compound & space group & case & functional & result \\
\hline
Nb2MoAu & Fm-3m & - & HSE06 & bulk elastic modulus 215 GPa \\
LiZrPtGa & F-43m & - & LAK & heat of formation -0.94 eV/atom \\
NaRhS2 & P-3m1 & +1% uniaxial strain along [11-20] & r2SCAN & mean transverse strain ε_trans -0.281 % \\
Cr6AlGa2C3 & C2/m & - & PBEsol+DMFT & largest screened d-shell local moment in the paramagnetic phase 0.500 μ_B; largest unscreened (instantaneous) d-shell local moment 1.971 μ_B; QP mass enhancement 1.439 \\
Ba2HgAuAs2 & P-6m2 & - & HSE06 & density of electronic states g(E) within roughly 0.2 eV on either side of the Fermi level 0.569 states/eV per atom \\
Mg2PN3 & Cmc21 & -0.5% uniaxial strain along [001] & PBEsol & lowest zone-center optical phonon frequency (negative if imaginary) 231.8 cm^-1; average high-frequency dielectric constant 4.296; long-wavelength index of refraction (isotropic average) 2.073 \\
CrB-type molybdenum monoboride & - & +3.6% biaxial strain in the (100) plane & HSE06 & density of electronic states g(E) within roughly 0.2 eV on either side of the Fermi level 0.370 states/eV per atom; average band velocity magnitude at EF 6.940 10⁵ m/s; strain-induced change in total energy 51.99 meV per atom; mean biaxial stress (tension positive) 21.68 GPa \\
1T-TiS2 & P-3m1 & +2% uniaxial strain along [11-20] & LDA & lowest zone-center optical phonon frequency (negative if imaginary) 184.7 cm^-1 \\